Simulation summary

* wurtzite ZnO in P63mc, Cr on Zn's site, charge +1, spin 3/2, about Cs symmetry, nucleus: Zn with 4 O at 1.95 to 2.03 Å, 3.29 Å from the atom with the most spin, mean of 2 alike: PBEsol on HSE06 geometries (remark: the isotropic part lacks core polarization) ⁶⁷Zn isotropic hyperfine interaction A_iso 5.45 MHz, b(⁶⁷Zn) (hyperfine convention A∥ = a + 2b) 0.18 MHz